Calculated properties

The Al interstitial (Al_i) in hexagonal cadmium sulphide was studied in r2SCAN+rVV10 with HSE06 band edges (remark: a lower state may be missing; the guest may have taken a host atom's site; an unsure finite-size correction; a charge may not be stable), where its zero-phonon transition energy for hole capture by the q = +2 defect equals 1.47 eV, its reorganization energy for hole capture by the q = +2 defect equals 0.50 eV, its average phonon energy for hole capture in charge state +2 equals 30 meV, its classical barrier ΔE_b for non-radiative hole capture in the +2 charge state equals 0.47 eV and its FWHM at room temperature of the luminescence from hole capture by a centre of charge +2 equals 0.40 eV.
A Mo substitutional on Al (Mo_Al) in zincblende aluminum antimonide was studied in DFT-HSE06, where its zero-phonon transition energy for hole capture by the q = -1 defect equals 1.10 eV, its reorganization energy for hole capture by the q = -1 defect equals 0.16 eV, its average phonon energy for hole capture in charge state -1 equals 29 meV, its lower bound on the Huang–Rhys factor S for hole capture in charge state -1 equals 5.5, its classical barrier ΔE_b for non-radiative hole capture in the -1 charge state equals 1.42 eV and its PL peak position for radiative hole capture by the -1 charge state equals 0.94 eV.
Within r2SCAN with HSE06 band edges, a Fe substitutional on Ga (Fe_Ga) in zincblende gallium(III) arsenide (remark: this method missed its lab check on levels) is found to have a ZPL position for electron capture by a center of charge 0 of 0.70 eV.
Within r2SCAN with HSE06 band edges, interstitial Cu in WO3 [P21/c] (remark: a lower state may be missing) is found to have a zero-phonon transition energy for hole capture by the q = +2 defect of 1.64 eV and a reorganization energy for hole capture by the q = +2 defect of 1.23 eV.
A S substitutional on Ge (S_Ge) in zincblende Ge0.5Si0.5 [F-43m, #216] was studied in DD-RSH-CAM, where its zero-phonon transition energy for hole capture by the q = 0 defect equals 0.64 eV, its reorganization energy for hole capture by the q = 0 defect equals 0.08 eV, its PL peak position for radiative hole capture by the 0 charge state equals 0.57 eV and its FWHM at room temperature of the luminescence from hole capture by a centre of charge 0 equals 0.15 eV.
Within DD-RSH-CAM, the Ru interstitial (Ru_i) in tetragonal BTO (remark: the perfect host is probably unstable at 0 K; a lower state may be missing; this method missed its lab check on levels) is found to have a zero-phonon transition energy for hole capture by the q = +2 defect of 2.38 eV, a reorganization energy for hole capture by the q = +2 defect of 1.08 eV, an average phonon energy for hole capture in charge state +2 of 62 meV, a lower bound on the Huang–Rhys factor S for hole capture in charge state +2 of 17.4, a classical barrier ΔE_b for non-radiative hole capture in the +2 charge state of 0.39 eV and a PL peak position for radiative hole capture by the +2 charge state of 1.29 eV.
Within DD-RSH-CAM, an In substitutional on Ti (In_Ti) in rutile titania [P42/mnm, #136] (remark: a lower state may be missing; this method missed its lab check on levels) is found to have a ZPL position for electron capture by a center of charge 0 of 3.26 eV, a lattice reorganization energy λ (e⁻ capture, initial q = 0) of 1.56 eV, a mean phonon energy ħω for electron capture at q = 0 of 57 meV, a HR factor S, lower limit (e⁻ capture, charge state 0) of 27.5, a classical barrier for nonradiative electron capture in the 0 charge state of 0.46 eV and a peak photon energy emitted if electron capture by the 0 charge state is radiative of 1.70 eV.
A Mn substitutional on Zr (Mn_Zr) in monoclinic zirconium dioxide [P21/c, #14] was studied in r2SCAN with HSE06 band edges (remark: this method missed its lab check on levels), where its ZPL position for electron capture by a center of charge 0 equals 2.78 eV, its lattice reorganization energy λ (e⁻ capture, initial q = 0) equals 1.12 eV, its mean phonon energy ħω for electron capture at q = 0 equals 69 meV, its HR factor S, lower limit (e⁻ capture, charge state 0) equals 16.3, its classical barrier for nonradiative electron capture in the 0 charge state equals 0.61 eV and its emission FWHM at room temperature for electron capture in charge state 0 equals 0.70 eV.
A La substitutional on Al (La_Al) in magnesium aluminum oxide spinel was studied in DD-RSH-CAM (remark: the carriers may be the host's own), where its ZPL position for electron capture by a center of charge +1 equals 7.37 eV, its lattice reorganization energy λ (e⁻ capture, initial q = +1) equals 1.34 eV, its mean phonon energy ħω for electron capture at q = +1 equals 72 meV, its HR factor S, lower limit (e⁻ capture, charge state +1) equals 18.6, its classical barrier for nonradiative electron capture in the +1 charge state equals 6.81 eV and its peak photon energy emitted if electron capture by the +1 charge state is radiative equals 6.03 eV.
Within DD-RSH-CAM, the Ni interstitial (Ni_i) in ordered Ga0.125Al0.875N [Cm, #8] (ordered phase of the alloy) (remark: a lower state may be missing; this method missed its lab check on levels) is found to have a zero-phonon transition energy for hole capture by the q = +1 defect of 3.16 eV, a reorganization energy for hole capture by the q = +1 defect of 1.18 eV, a PL peak position for radiative hole capture by the +1 charge state of 1.98 eV and a FWHM at room temperature of the luminescence from hole capture by a centre of charge +1 of 0.73 eV.
Within r2SCAN with HSE06 band edges + a polaron self-interaction correction, interstitial F in Dy2O3 [Ia-3] (remark: a lower state may be missing) is found to have a ZPL position for electron capture by a center of charge 0 of 4.51 eV, a lattice reorganization energy λ (e⁻ capture, initial q = 0) of 1.16 eV, a mean phonon energy ħω for electron capture at q = 0 of 46 meV, a HR factor S, lower limit (e⁻ capture, charge state 0) of 25.3, a classical barrier for nonradiative electron capture in the 0 charge state of 2.41 eV and an emission FWHM at room temperature for electron capture in charge state 0 of 0.64 eV.
Within r2SCAN+rVV10 with HSE06 band edges, interstitial Co in 3R-MoS2 [R3m] (remark: a lower state may be missing; a charge may not be stable) is found to have a zero-phonon transition energy for hole capture by the q = 0 defect of 0.80 eV and a reorganization energy for hole capture by the q = 0 defect of 0.44 eV.
The Ni interstitial (Ni_i) in wurtzite beryllia [P63mc, #186] was studied in r2SCAN with HSE06 band edges (remark: a lower state may be missing), where its zero-phonon transition energy for hole capture by the q = 0 defect equals 5.00 eV, its reorganization energy for hole capture by the q = 0 defect equals 1.74 eV, its average phonon energy for hole capture in charge state 0 equals 83 meV, its classical barrier ΔE_b for non-radiative hole capture in the 0 charge state equals 1.53 eV and its FWHM at room temperature of the luminescence from hole capture by a centre of charge 0 equals 0.93 eV.
A C substitutional on Se (C_Se) in zincblende zinc(II) selenide [F-43m, #216] was studied in DD-RSH-CAM, where its zero-phonon transition energy for hole capture by the q = -2 defect equals 1.71 eV, its reorganization energy for hole capture by the q = -2 defect equals 0.48 eV, its average phonon energy for hole capture in charge state -2 equals 33 meV, its lower bound on the Huang–Rhys factor S for hole capture in charge state -2 equals 14.6, its classical barrier ΔE_b for non-radiative hole capture in the -2 charge state equals 0.80 eV and its PL peak position for radiative hole capture by the -2 charge state equals 1.24 eV.
The Fe interstitial (Fe_i) in monoclinic gallium(III) oxide was studied in DD-RSH-CAM (remark: a lower state may be missing; this method missed its lab check on levels), where its zero-phonon transition energy for hole capture by the q = +2 defect equals 3.57 eV, its reorganization energy for hole capture by the q = +2 defect equals 1.65 eV, its PL peak position for radiative hole capture by the +2 charge state equals 1.92 eV and its FWHM at room temperature of the luminescence from hole capture by a centre of charge +2 equals 0.81 eV.
A Sb substitutional on B (Sb_B) in cubic boron arsenide was studied in r2SCAN with HSE06 band edges (remark: an unsure finite-size correction), where its zero-phonon transition energy for hole capture by the q = +1 defect equals 0.94 eV, its reorganization energy for hole capture by the q = +1 defect equals 0.09 eV, its average phonon energy for hole capture in charge state +1 equals 45 meV, its lower bound on the Huang–Rhys factor S for hole capture in charge state +1 equals 2.1, its classical barrier ΔE_b for non-radiative hole capture in the +1 charge state equals 1.94 eV and its FWHM at room temperature of the luminescence from hole capture by a centre of charge +1 equals 0.18 eV.
A Rh substitutional on Ge (Rh_Ge) in ordered Ge0.25Si0.75 [P-4m2, #115] (ordered phase of the alloy) was studied in DFT-HSE06 (remark: this method missed its lab check on levels), where its ZPL position for electron capture by a center of charge +1 equals 0.50 eV, its lattice reorganization energy λ (e⁻ capture, initial q = +1) equals 0.15 eV, its mean phonon energy ħω for electron capture at q = +1 equals 31 meV, its HR factor S, lower limit (e⁻ capture, charge state +1) equals 4.7, its classical barrier for nonradiative electron capture in the +1 charge state equals 0.21 eV and its peak photon energy emitted if electron capture by the +1 charge state is radiative equals 0.35 eV.
Within DFT-HSE06, Ge on Ce's site in ceria (CeO2) [Fm-3m] is found to have a ZPL position for electron capture by a center of charge +3 of 2.43 eV, a lattice reorganization energy λ (e⁻ capture, initial q = +3) of 1.20 eV, a mean phonon energy ħω for electron capture at q = +3 of 84 meV, a HR factor S, lower limit (e⁻ capture, charge state +3) of 14.3, a classical barrier for nonradiative electron capture in the +3 charge state of 0.32 eV and a peak photon energy emitted if electron capture by the +3 charge state is radiative of 1.23 eV.
Within DD-RSH-CAM, Co on Y's site in YAl3N4 [Cm] (an ordered alloy) (remark: this method missed its lab check on levels) is found to have a zero-phonon transition energy for hole capture by the q = -1 defect of 2.20 eV, a reorganization energy for hole capture by the q = -1 defect of 0.74 eV, an average phonon energy for hole capture in charge state -1 of 82 meV, a lower bound on the Huang–Rhys factor S for hole capture in charge state -1 of 9.0, a classical barrier ΔE_b for non-radiative hole capture in the -1 charge state of 0.72 eV and a PL peak position for radiative hole capture by the -1 charge state of 1.46 eV.
Within r2SCAN with HSE06 band edges, a Ba substitutional on Ga (Ba_Ga) in indium gallium zinc oxide (ZnInGaO4) [R3m, #160] (remark: this method missed its lab check on levels) is found to have a ZPL position for electron capture by a center of charge 0 of 1.71 eV, a lattice reorganization energy λ (e⁻ capture, initial q = 0) of 0.99 eV, a mean phonon energy ħω for electron capture at q = 0 of 43 meV, a classical barrier for nonradiative electron capture in the 0 charge state of 0.13 eV and an emission FWHM at room temperature for electron capture in charge state 0 of 0.59 eV.
Within r2SCAN with HSE06 band edges, Ag on C's site in C [Fd-3m] is found to have a zero-phonon transition energy for hole capture by the q = -1 defect of 3.51 eV, a reorganization energy for hole capture by the q = -1 defect of 0.14 eV, an average phonon energy for hole capture in charge state -1 of 103 meV, a classical barrier ΔE_b for non-radiative hole capture in the -1 charge state of 19.84 eV and a FWHM at room temperature of the luminescence from hole capture by a centre of charge -1 of 0.29 eV.
Within DFT-HSE06, a Ti substitutional on C (Ti_C) in 3C-silicon carbide [F-43m, #216] (remark: a lower state may be missing; this method missed its lab check on levels) is found to have a zero-phonon transition energy for hole capture by the q = +1 defect of 1.69 eV, a reorganization energy for hole capture by the q = +1 defect of 0.23 eV, an average phonon energy for hole capture in charge state +1 of 84 meV, a lower bound on the Huang–Rhys factor S for hole capture in charge state +1 of 2.7, a classical barrier ΔE_b for non-radiative hole capture in the +1 charge state of 2.37 eV and a PL peak position for radiative hole capture by the +1 charge state of 1.46 eV.
Within r2SCAN with HSE06 band edges, a substitutional Ca impurity (Ca_Ge) in germanium-I (remark: an unsure finite-size correction; not converged with the cell's size; this method missed its lab check on levels) is found to have a ZPL position for electron capture by a center of charge 0 of 0.50 eV, a lattice reorganization energy λ (e⁻ capture, initial q = 0) of 0.23 eV, a mean phonon energy ħω for electron capture at q = 0 of 15 meV, a HR factor S, lower limit (e⁻ capture, charge state 0) of 15.7, a classical barrier for nonradiative electron capture in the 0 charge state of 0.08 eV and an emission FWHM at room temperature for electron capture in charge state 0 of 0.26 eV.
Within DD-RSH-CAM, a Cr substitutional on Si (Cr_Si) in β-silicon nitride [P63/m, #176] (remark: this method missed its lab check on levels) is found to have a ZPL position for electron capture by a center of charge 0 of 4.30 eV, a lattice reorganization energy λ (e⁻ capture, initial q = 0) of 1.03 eV, a mean phonon energy ħω for electron capture at q = 0 of 112 meV, a HR factor S, lower limit (e⁻ capture, charge state 0) of 9.1, a classical barrier for nonradiative electron capture in the 0 charge state of 2.62 eV and a peak photon energy emitted if electron capture by the 0 charge state is radiative of 3.28 eV.